formula	symmetry	case	functional	substitution energy [eV]
InGa$_{4}$AlP$_{6}$	P3m1	Ti atom occupying a Ga lattice site (TiGa) (site 1 of 4), 1 of 12 replaced	PBEsol	0.4